We ran DFT-LDA on the tin zinc oxide SnZnO2 (space group P3m1) (remark: doubtful: it includes the strain energy of another functional's geometry) and found that its ΔHf is -1.42 eV atom⁻¹. When an ultrathin sheet of TiPO3 is calculated with DFT-LDA (remark: doubtful: it includes the strain energy of another functional's geometry), the ΔHf is -2.24 eV atom⁻¹.